Calculated properties

[optB88-vdW//rev-vdW-DF2] cyclo[CCH(O)CH2CH2CCHCHCH](ads) + O(ads) → cyclo[C(O)CCHCHCHCCH2CH2](ads) + OH(ads) on Rh(211) (remark: not checked against measurements): Δ_rE for separately adsorbed species = -0.33 eV
[r2SCAN with semicore states] amorphous InGaZnO4 of low density (4.75 g/cm³), O atom (bonded to 2 In and 1 Ga at 1.84 to 2.14 Å), defect-free, quenched sample 1 (remark: such values missed their lab check; a learned potential made the glass): NQCC C_Q for ¹⁷O = 4.43 MHz
[LAK on r2SCAN geometries] amorphous form of In2O3, O atom (bonded to 3 In; 3.28 Å from the defect) at an O vacancy (charge +2; the missing O was bonded to 4 In; nearest metals In at 2.2 Å, In at 2.3 Å, In at 2.3 Å, In at 2.7 Å and In at 3.6 Å) (remark: such values missed their lab check; a learned potential made the glass; includes a lasting rearrangement of the glass): NQCC C_Q for ¹⁷O = 4.44 MHz
[optB88-vdW//rev-vdW-DF2] reaction Al(dmap)I* → Al(dmap)* + I* on Al/Ni-terminated NiAl(110), dmap: 1-dimethylamino-2-propoxide (remark: the same calculation in rev-vdW-DF2 missed its lab check; the top lies below the separated reactants or products): transition-state energy relative to the adsorbed reactant = 0.41 eV
[PBEsol] HfMo2 [Fd-3m]: unit-cell parameter a = 7.494 Å [lab value: a = 7.56 Å (C15 Cu2Mg type)]
[rev-vdW-DF2 on r2SCAN+rVV10 geometries] regular-density glassy SiO2 (structure created by bond switching), one Ar atom, diffusion bottleneck of a single cell, in an Si7O7 ring, centered 2.33 Å from the closest atom of the guest-free glass, closest contact d(Ar–O) = 2.62 Å (remark: the same calculation in r2SCAN+rVV10 missed its lab check on average over such films; the glass is a bond-switching model): overall permeation barrier along the optimal minimum-energy path (MEP) through the glass, referenced to the isolated gas species = 1.04 eV, activation energy for diffusion, from the most stable site to the top of the easiest path through the glass = 1.15 eV
[ωB97M-V//ωB97X-D3(BJ)] the gas-phase dissociation RuOF4 → RuF4 + O (remark: not checked against measurements): dissociation energy at 0 K = 3.21 eV
[ωB97M-V/SMD//B3LYP-D4 with 12 explicit outer waters plus a DLPNO-CCSD(T) correction found without them] reaction [Al(C3H3O4)(H2O)4]²⁺ ⇌ [Al(C3H2O4)(H2O)4]⁺ + H⁺ in aqueous solution, ligand, in any protonation state: malonate (remark: the same calculation in ωB97M-V/SMD missed its lab check; the method's mean absolute error on like measurements is 1.9 log units): pK_a at 25 °C = -2.3
[rev-vdW-DF2] CH3C adsorbed on Si-terminated ZrSi2(021) (axes c < a < b): shortest C–Si bond length between adsorbate and surface = 1.89 Å, shortest C–Zr bond length between adsorbate and surface = 2.56 Å, C-C bond length of the adsorbed species = 1.55 Å, C–H bond length in the adsorbate = 1.10 Å
[optB88-vdW//rev-vdW-DF2] dissociation of adsorbed CH2NH into adsorbed CH2 and NH on the Si-terminated Mo3Si(110) surface (remark: the same calculation in rev-vdW-DF2 missed its lab check): transition-state energy relative to the adsorbed reactant = 1.37 eV, TS energy vs. gas-phase reactant = -0.29 eV
[ωB97M-V//ωB97X-D3(BJ)] gas-phase dissociative electron attachment e⁻ + In(OMe)3 → In(OMe)2 + OCH3⁻ (remark: not checked against measurements): thermochemical threshold at 0 K = 1.33 eV
[r2SCAN ΔSCF on r2SCAN+rVV10 geometries] clean (001)-oriented C54 TiSi2 surface, surface Ti atom (bonded to 8 Si, and to Br of the adsorbate; 0.1 Å above the adsorbate-free surface's top heavy atom) beside reacted HBr (split into Br (on Ti) and H (on Si and Ti)), adsorbate coverage of 0.64 per nm² (remark: its lab check passed, but had no case like this; the thin slab distorts; the surface is metastable, as it has a lower form; other products may be lower): Ti 2p3/2 BE shift from the substrate signal = 0.87 eV, initial-state contribution to the Ti 2p3/2 core-level shift relative to the substrate peak = 1.17 eV, relaxation contribution to the Ti 2p3/2 chemical shift with respect to the substrate peak = -0.30 eV
[RPBE-D3//r2SCAN+rVV10] WF6 on hydroxylated bixbyite Y2O3(111) with 3.1 bridging OH per nm², 0.52 intact molecules per nm² (remark: not checked against measurements; a bond of the surface opens): adsorbate binding energy E_b (more negative = stronger binding) = -2.43 eV
[a collision-limit estimate on PBE0-D3(BJ) with Lindemann falloff] the gas-phase reaction cyclo[C(CH2CH3)CH2CH2CH2CH2CH] → cyclo[C(CH2CH3)CH2CH2CH2CHCH] + H (remark: not checked against measurements): log10 of an upper bound on the rate constant in s⁻¹ at 300 °C, in 100 Pa of N2 = -12.9
[r2SCAN] amorphous Ga-Zn oxide (Ga:Zn = 1:1), Zn atom (bonded to 4 O; 2.03 Å from the defect) at an O vacancy (charge +2; the missing O was bonded to 1 Ga and 3 Zn; nearest metals Zn at 2.0 Å, Zn at 2.3 Å, Zn at 2.5 Å, Ga at 3.2 Å and Ga at 3.2 Å) (remark: such values missed their lab check; a learned potential made the glass; includes a lasting rearrangement of the glass): ⁶⁷Zn quadrupolar coupling constant C_Q = 52.6 MHz, quadrupolar asymmetry parameter η_Q = 0.18
[r2SCAN] As on the Si site at the (103)[010] symmetric tilt grain boundary in C11b WSi2, lowest-energy site, one solute atom per 1.00 nm²: shortest As-W distance from the solute = 2.61 Å, shortest As-Si distance from the solute = 2.69 Å, Bader charge of solute As = -0.58 e, Voronoi volume of the As solute = 14.1 Å³
[PBEsol] rutile TiO2 supercell (16 formula units) containing 1 oxygen vacancy and 2 Al substituting for Ti, film orientation: (110), strain: 50% of that for lattice match to IrO2, configuration: lowest-energy found, space group: Cm, axes: ideal rutile (a ≤ b) (remark: the same calculation in r2SCAN+rVV10 missed its lab check; the rutile cell can't hold a distortion that may lower it; for one orientation of the dopants; the cell is polar, so this may be a frozen ferroelectric's response; r2SCAN+rVV10 missed a lab check of how strain shifts anatase's soft mode; undoped rutile TiO2 comes out much too soft): soft phonon frequency for polarization along a = 70 cm-1, soft TO mode frequency for E ∥ b = 70 cm-1, soft-mode frequency ω_s in the c direction = 102 cm-1, soft-mode fraction of the ionic dielectric constant along a = 0.11, proportion of the ionic dielectric response along b arising from the soft phonon = 0.11, soft-mode fraction of the ionic dielectric constant along c = 0.16
[ωB97M-V/SMD//B3LYP-D4] the first transition state in the aqueous cleavage of the Ge-O bond of Ge(OH)3-OSiH3 (a cluster model of SiGe's oxide) by H2O2 (keeping its O-O bond), 3 further explicit waters, etchant at 1 mol/L, associative path; at this point: Ge-O forms and H transfer: Ge-O Wiberg bond order (bond to the leaving group) = 0.64, charge of the central Ge in Knizia's intrinsic atomic orbital scheme = 1.73 e, q_IAO(leaving O) = -0.96 e, Ge-O Wiberg bond order (forming bond) = 0.38
[r2SCAN ΔSCF on r2SCAN+rVV10 geometries] hydroxylated MgO(111), with 13.1 bridging OH per nm², Mg atom (bonded to 3 O of the surface) of the adsorbed product of the step O-H* + O-Mg(C5H5)* → (O)2Mg* + CpH (earlier: MgCp2 binds at O-H and loses Cp as CpH), coverage 1.09 per nm² (remark: its lab check passed, but had no case like this; the product may have lower forms): Mg 2p3/2 BE shift from the substrate signal = 1.71 eV, initial-state contribution to the Mg 2p3/2 core-level shift relative to the substrate peak = 1.45 eV, relaxation contribution to the Mg 2p3/2 chemical shift with respect to the substrate peak = 0.26 eV
[ωB97M-V//ωB97X-D3(BJ)] product complex of the gas-phase ligand exchange Cu(acac)2 + AlH(CH3)2 → CuH(acac) + Al(acac)(CH3)2, doublet; acac: acetylacetonate (remark: not checked against measurements): 298 K enthalpy referenced to the isolated reactants = -172.5 kJ mol⁻¹
[r2SCAN+rVV10] Si(111) with top-site Cl termination (one Cl per top Si atom) and 2.6 F per nm² substituted for Cl, reaction Cl(surface) + 1/2 F2(g) → F(surface) + 1/2 Cl2(g), surface unit cell of 1.15 nm² (remark: this method missed its lab check on metals): mean ΔE_rxn from zero up to this coverage = -2.03 eV
[LAK on r2SCAN geometries] a-InGaZnO (In:Ga:Zn = 2:2:1), O atom (of a hydroxyl; neighbours Ga at 1.93 Å (which has 4 O), Zn at 2.05 Å (4 O), In at 2.24 Å (6 O); H at 0.980 Å; 0.98 Å from the defect) at interstitial H (charge +1; as a hydroxyl; nearest metals Ga at 2.4 Å, Zn at 2.6 Å, In at 2.7 Å, Ga at 2.8 Å and In at 2.9 Å) (remark: such values missed their lab check; a learned potential made the glass): NQCC C_Q for ¹⁷O = -5.32 MHz, quadrupolar asymmetry parameter η_Q = 0.31
[DD-PBE0 on HSE06 geometries] monoclinic zirconium dioxide [No. 14], Fe_{Zr}, charge 0, spin 2, about C1 symmetry, nucleus: Zr with 7 O at 2.04 to 2.27 Å, 3.15 Å from the atom with the most spin (remark: hardly checked against measurements for such a metal; the ground state is unsure; the isotropic part lacks core polarization): ⁹¹Zr anisotropic hyperfine coupling constant b (A∥ = a + 2b) = -0.67 MHz
[transition-state theory on HSE06-D3(BJ)//r2SCAN+rVV10] amorphous Al2O3 with 7.2 F/nm², ligand transfer F* + AlCl(CH3)2 → Cl* + AlF(CH3)2, which hands Cl to a top Al atom (originally bonded to 2 O and 2 F), surface unit cell of 1.11 nm² (remark: r2SCAN+rVV10 missed its lab check on barriers; a higher saddle may lie on the way; one patch of a glass that a learned potential made; the products lie above the transition state; the surface is metastable, as it has a lower form): log10 of the rate constant (s⁻¹) from the adsorbed state at 150 °C = 2.8, log10 of the rate constant (s⁻¹) from the adsorbed state at 250 °C = 4.7, log10 of the rate constant (s⁻¹) from the adsorbed state at 350 °C = 6.0
[RPBE//rev-vdW-DF2] NO(ads) on IrAl(110), mixed Al–Ir termination, 1.02 nm² surface supercell (remark: not checked against measurements; lies above a mixture of thinner and denser layers in rev-vdW-DF2): average chemisorption or physisorption energy per adsorbate at 8.8 per nm², negative if bound = -0.93 eV
[detailed balance with unit sticking on r2SCAN+rVV10//rev-vdW-DF2] MoCl4 on the (111) surface of molybdenum (remark: the same calculation in rev-vdW-DF2 missed its lab check on binding energies; some starts fell apart, so it may be short-lived): lg(k_des/s⁻¹) at T = 200 °C = -43.1, lg(k_des/s⁻¹) at T = 300 °C = -32.5, lg(k_des/s⁻¹) at T = 400 °C = -25.1
[binary-encounter-Bethe (BEB) theory on Hartree-Fock orbitals with an ωB97M-V threshold] gaseous FeI(CO), name: carbonyliodoiron (remark: not checked against measurements; Hartree-Fock's electronic state may differ from DFT's): 10 eV total electron ionisation (EI) cross-section = 0.119 Å², 12 eV total electron ionisation (EI) cross-section = 1.03 Å², 15 eV total electron ionisation (EI) cross-section = 2.68 Å², 20 eV total electron ionisation (EI) cross-section = 4.98 Å², 30 eV total electron ionisation (EI) cross-section = 8.06 Å², 50 eV total electron ionisation (EI) cross-section = 10.3 Å²
[r2SCAN + Boltzmann transport with a constant mean free path] Pt8Ti [No. 139], r²SCAN geometry (remark: this method missed its lab check; the mean Hall coefficient's sign depends on the scattering that is assumed; the bands' parts of the mean Hall coefficient nearly cancel, so unequal scattering could change even its sign): low-field Hall coefficient R_0 for H ∥ a at T = 295 K = 0.066 ×10⁻¹⁰ m³/C, ordinary part of the weak-field Hall coefficient at 295 K for H//c (R_H < 0 if electron-like) = 0.073 ×10⁻¹⁰ m³/C, ordinary Hall effect (OHE) coefficient averaged over orientations at 295 K (weak field, negative for electrons) = 0.069 ×10⁻¹⁰ m³/C
[ωB97X-D3(BJ)] the gas-phase protolysis Mo(CH2CHCH2)Cp(CO)2 + HCl → Mo(CH2CHCH2)Cl(CO)2 + CpH: d(Mo–Cl) of the new bond in the first product = 2.30 Å, Mayer bond index for the Mo-Cl bond formed in the first product = 0.95, q_Hirshfeld(Mo) in product 1 = 0.48 e, H-C distance (new bond, second product) = 1.11 Å, Mayer's bond order for the new hydrogen-carbon bond in the second-listed product = 0.92
[r2SCAN] In2O3 (Ia-3) doped with gallium to 4.8×10²⁰ cm⁻³ (1.56% of the indium sites), uncharged dopants in a regular array, each next to 6 oxygen atoms, r2SCAN lattice as before doping, point symmetry -3 at the dopant, SOC ignored (remark: not checked against measurements; another form is close in energy, and other methods may prefer it): ΔE_V on doping (host-core aligned) = 0.007 eV, VBM spectral weight = 99 %, Ga contribution to the valence band maximum = 0.1 %, host-core-aligned shift of the conduction band minimum (CBM) with doping = -0.006 eV, Bloch spectral weight of the CB edge = 100 %, Ga share of the CB edge = 0.8 %
[PBEsol] perovskite SrTiO3 with 2 Gd for Sr and 1 Sr vacancy in 8 formula units, lowest arrangement found, stress-free, space group Pmm2, pseudocubic axes a ≤ b ≤ c (remark: not checked against measurements; the cell is polar, so this may be a frozen ferroelectric's response; omits the quantum motion that keeps real SrTiO3 non-polar; includes local shifts around the defects): ionic polarization P_ion (nominal charges) = 39.9 μC/cm²
[r2SCAN-D4//ωB97X-D3(BJ)] gas-phase reaction WCl5 + Si(OCH3)(OSiH3)3 → W(CH3O)Cl4 + SiCl(OSiH3)3, second reactant: a molecular model of a methoxy group; surface modeled: silica (remark: not checked against measurements; strong spin-orbit coupling is left out): ΔH‡ (298 K, doublet path, vs. separated reactants) = 22.2 kJ mol⁻¹